Calculated properties

*AlH2Cl → *AlHCl + *H on Al3Ti(110) (Al-terminated)
functional: rev-vdW-DF2
breaking Al-H bond distance at the TS: 2.69 Å
magnitude of the TS imaginary frequency with the slab atoms held fixed: 485 cm⁻¹
net adsorbate charge at the transition state from Bader analysis: -1.39 e
ΔZPE‡ (forward): -0.08 eV

*AlH3 → *AlH2 + *H on the Al/Ir-terminated IrAl(110) facet
functional: rev-vdW-DF2
breaking Al-H bond distance at the TS: 2.79 Å
magnitude of the TS imaginary frequency with the slab atoms held fixed: 408 cm⁻¹
net adsorbate charge at the transition state from Bader analysis: 0.93 e
ΔZPE‡ (forward): -0.06 eV

the reaction AlH3(N(CH3)3)* → AlH2(N(CH3)3)* + H* on Al-terminated RuAl(100) precovered with 14.9 Al per nm², 1.07 nm² cell
functional: rev-vdW-DF2
remark: the layer is metastable
breaking Al-H bond distance at the TS: 2.12 Å
magnitude of the TS imaginary frequency with the slab atoms held fixed: 43 cm⁻¹
ΔZPE‡ (forward): -0.01 eV

AlH3I* + ScI2* → AlH2I* + ScHI2* on Al3Sc(111) (Al/Sc termination)
functional: rev-vdW-DF2
remark: the barrier may be too low, as DFT didn't follow the whole path
breaking Al-H bond distance at the TS: 2.28 Å
H-Sc bond length in the transition state (forming bond): 2.77 Å
magnitude of the TS imaginary frequency with the slab atoms held fixed: 373 cm⁻¹
net adsorbate charge at the transition state from Bader analysis: -1.06 e

splitting of surface-bound AlH(CH3)2 into surface-bound Al(CH3)2 and H on the Al/Ni-terminated (110) face of NiAl already carrying 12.8 adsorbed aluminum atoms per square nanometer, 0.94 nm² surface supercell
functional: rev-vdW-DF2
remark: the surface itself rearranges
breaking Al-H bond distance at the TS: 2.89 Å
magnitude of the TS imaginary frequency with the slab atoms held fixed: 29 cm⁻¹
net adsorbate charge at the transition state from Bader analysis: -0.43 e
ΔZPE‡ (forward): -0.05 eV

reaction AlH(acac)* → Al(acac)* + H* on Ni(111), acac: acetylacetonate
functional: rev-vdW-DF2
breaking Al-H bond distance at the TS: 2.09 Å
magnitude of the TS imaginary frequency with the slab atoms held fixed: 426 cm⁻¹
net adsorbate charge at the transition state from Bader analysis: 0.90 e

reaction AlH(Me-amd)* → Al(Me-amd)* + H* on Co(0001), Me-amd: N,N'-dimethylacetamidinate
functional: rev-vdW-DF2
breaking Al-H bond distance at the TS: 2.13 Å
magnitude of the TS imaginary frequency with the slab atoms held fixed: 475 cm⁻¹
net adsorbate charge at the transition state from Bader analysis: 0.76 e
ΔZPE‡ (forward): -0.02 eV

AlH* -> Al* + H* on Al/Co-terminated CoAl (110)
functional: rev-vdW-DF2
breaking Al-H bond distance at the TS: 2.10 Å
magnitude of the TS imaginary frequency with the slab atoms held fixed: 229 cm⁻¹
net adsorbate charge at the transition state from Bader analysis: 0.58 e
ΔZPE‡ (forward): -0.05 eV

dissociation of adsorbed AlHCl into adsorbed AlCl and H on Rh(111)
functional: rev-vdW-DF2
breaking Al-H bond distance at the TS: 2.38 Å
magnitude of the TS imaginary frequency with the slab atoms held fixed: 307 cm⁻¹
net adsorbate charge at the transition state from Bader analysis: 1.07 e
ΔZPE‡ (forward): -0.03 eV

reaction AlH3(N(CH3)3)* → AlH2(N(CH3)3)* + H* on Al-terminated θ-CuAl2(001) precovered with 8.2 Cl per nm², 1.46 nm² surface supercell
functional: rev-vdW-DF2
remark: the saddle has no imaginary mode on a rigid slab; the surface itself rearranges; the layer rearranges into a higher form than its reference, and a lower one may exist
breaking Al-H bond distance at the TS: 2.74 Å
net adsorbate charge at the transition state from Bader analysis: 0.01 e
ΔZPE‡ (forward): -0.06 eV

dissociation of adsorbed AlHCl into adsorbed AlCl and H on Cu(111)
functional: rev-vdW-DF2
breaking Al-H bond distance at the TS: 1.93 Å
magnitude of the TS imaginary frequency with the slab atoms held fixed: 223 cm⁻¹
net adsorbate charge at the transition state from Bader analysis: 0.55 e
ΔZPE‡ (forward): -0.04 eV

*AlH3Cl → *AlH2Cl + *H on Al3Ta(110) (Al-terminated)
functional: rev-vdW-DF2
breaking Al-H bond distance at the TS: 3.11 Å
magnitude of the TS imaginary frequency with the slab atoms held fixed: 255 cm⁻¹
net adsorbate charge at the transition state from Bader analysis: -1.64 e
ΔZPE‡ (forward): -0.02 eV